Calculated properties

We ran r2SCAN on GdHf7HO15 (P1) and found that its mass per unit volume is 9.60 g/cm³, its signed distance to the hull of all other phases (positive above) is 37 meV per atom and its crystal binding energy relative to isolated atoms is 7.49 eV per atom. We ran r2SCAN+U on CsFeTi2O6 (Immm) and found that its mass per unit volume is 4.27 g/cm³ and its signed distance to the hull of all other phases (positive above) is 2 meV per atom. We ran r2SCAN+rVV10 on NaBa7Bi3Te3 (R3) and found that its mass per unit volume is 5.80 g/cm³ and its crystal binding energy relative to isolated atoms is 3.78 eV per atom. When MgScAlSe4 (P4122) is calculated with r2SCAN, the mass per unit volume is 4.20 g/cm³, the signed distance to the hull of all other phases (positive above) is 42 meV per atom and the crystal binding energy relative to isolated atoms is 4.24 eV per atom. When Mo5Si (P42/mmc) (nonmagnetic calculation) is calculated with r2SCAN, the mass per unit volume is 9.34 g/cm³, the crystal binding energy relative to isolated atoms is 5.61 eV per atom and the total DOS at the Fermi energy is 0.626 per eV per atom. We ran r2SCAN on Ca18HfSn11O42 (P1) and found that its mass per unit volume is 5.08 g/cm³, its signed distance to the hull of all other phases (positive above) is 26 meV per atom and its crystal binding energy relative to isolated atoms is 5.45 eV per atom. When Ta3Cr3N (Fd-3m) is calculated with r2SCAN, the mass per unit volume is 12.76 g/cm³, the signed distance to the hull of all other phases (positive above) is 40 meV per atom, the crystal binding energy relative to isolated atoms is 5.99 eV per atom and the total DOS at the Fermi energy is 0.60 per eV per atom. We ran r2SCAN on AcGaO3 (R-3c) and found that its mass per unit volume is 9.30 g/cm³, its signed distance to the hull of all other phases (positive above) is -46 meV per atom and its crystal binding energy relative to isolated atoms is 5.94 eV per atom. When Rb2Hf6N9 (P-31m) is calculated with r2SCAN, the mass per unit volume is 8.69 g/cm³, the signed distance to the hull of all other phases (positive above) is 65 meV per atom, the crystal binding energy relative to isolated atoms is 6.42 eV per atom and the total DOS at the Fermi energy is 0.34 per eV per atom. When ZnSc3Ga5TiO15 (C2/m) is calculated with r2SCAN, the mass per unit volume is 4.89 g/cm³, the signed distance to the hull of all other phases (positive above) is 25 meV per atom and the crystal binding energy relative to isolated atoms is 5.72 eV per atom. When Li2NiGe (F-43m) is calculated with r2SCAN+rVV10, the mass per unit volume is 5.05 g/cm³, the signed distance to the hull of all other phases (positive above) is 23 meV per atom, the crystal binding energy relative to isolated atoms is 3.40 eV per atom and the total DOS at the Fermi energy is 0.41 per eV per atom. When Ba2CrS4 (I4/mmm) is calculated with r2SCAN, the mass per unit volume is 4.33 g/cm³, the signed distance to the hull of all other phases (positive above) is 115 meV per atom, the crystal binding energy relative to isolated atoms is 4.44 eV per atom and the total DOS at the Fermi energy is 0.70 per eV per atom. We ran r2SCAN on MgPdS (F-43m) and found that its mass per unit volume is 5.14 g/cm³, its signed distance to the hull of all other phases (positive above) is 457 meV per atom, its crystal binding energy relative to isolated atoms is 3.58 eV per atom and its total DOS at the Fermi energy is 0.10 per eV per atom. When ScNiBN (P4/nmm) is calculated with r2SCAN, the mass per unit volume is 5.32 g/cm³, the signed distance to the hull of all other phases (positive above) is 23 meV per atom, the crystal binding energy relative to isolated atoms is 6.14 eV per atom and the total DOS at the Fermi energy is 0.36 per eV per atom. We ran r2SCAN on L12 Fe3Ga and found that its mass per unit volume is 8.17 g/cm³, its signed distance to the hull of all other phases (positive above) is -28 meV per atom, its crystal binding energy relative to isolated atoms is 4.33 eV per atom and its total DOS at the Fermi energy is 0.38 per eV per atom. We ran r2SCAN on SmZr2N3 (C2/m) and found that its mass per unit volume is 7.86 g/cm³, its signed distance to the hull of all other phases (positive above) is 36 meV per atom and its total DOS at the Fermi energy is 0.26 per eV per atom. When V4O9 (C2/m) is calculated with r2SCAN+D4, the mass per unit volume is 3.74 g/cm³, the signed distance to the hull of all other phases (positive above) is 41 meV per atom and the total DOS at the Fermi energy is 0.23 per eV per atom. As measured, V4O9 (orthorhombic, Pnma) has a density of 3.77 g/cm³ (X-ray density). When Li2Al2W3TeO16 (P2) is calculated with r2SCAN, the mass per unit volume is 6.80 g/cm³, the signed distance to the hull of all other phases (positive above) is 45 meV per atom and the crystal binding energy relative to isolated atoms is 5.74 eV per atom. When CuGe2 (Fm-3m) is calculated with r2SCAN, the mass per unit volume is 6.84 g/cm³, the signed distance to the hull of all other phases (positive above) is 203 meV per atom, the crystal binding energy relative to isolated atoms is 3.67 eV per atom and the total DOS at the Fermi energy is 0.35 per eV per atom. We ran r2SCAN on TlBa2LaHf4O12 (Pm) and found that its mass per unit volume is 8.88 g/cm³, its signed distance to the hull of all other phases (positive above) is 42 meV per atom and its crystal binding energy relative to isolated atoms is 6.94 eV per atom. When (CO2)(PF5)2 (R-3m) is calculated with r2SCAN+rVV10, the mass per unit volume is 2.46 g/cm³, the signed distance to the hull of all other phases (positive above) is 11 meV per atom and the crystal binding energy relative to isolated atoms is 4.49 eV per atom. When CaLaHgAuO4 (P2/m) is calculated with r2SCAN, the mass per unit volume is 7.27 g/cm³, the signed distance to the hull of all other phases (positive above) is 23 meV per atom and the crystal binding energy relative to isolated atoms is 4.81 eV per atom. We ran r2SCAN+rVV10 on Cu3S8 (R-3) and found that its mass per unit volume is 3.96 g/cm³, its signed distance to the hull of all other phases (positive above) is 80 meV per atom, its crystal binding energy relative to isolated atoms is 3.46 eV per atom and its total DOS at the Fermi energy is 0.66 per eV per atom. When HfTi3O8 (P-4m2) is calculated with r2SCAN+U, the mass per unit volume is 5.15 g/cm³ and the signed distance to the hull of all other phases (positive above) is 26 meV per atom.